- tetragonal Co2PtNiAl2 intermetallic [No. 99], (110) facet, 3.9 Å film: PBEsol+SOC calculated band gap 0.00 eV
- tetragonal RuPt intermetallic [No. 123]: r2SCAN cell length a 2.714 Å, lattice parameter c 3.908 Å, D_calc 17.08 g/cc, mean nearest-neighbour (NN) spacing 2.714 Å, minimum distance between any two atoms 2.714 Å
- monoclinic W8Ir8MnCo15 intermetallic [No. 8]: PBEsol average DOS within approximately ±0.4 eV of the Fermi level 0.795 states/eV per atom, spin polarization near E_F 0.41 %, highest spin magnetic moment among all atomic sites 0.484 μB
- tetragonal CeRuSi3 (cerium ruthenium silicide) [No. 107], (100) facet, 8.3 Å film: r²SCAN+SOC average DOS within approximately ±0.2 eV of the Fermi level 1.179 states/eV per atom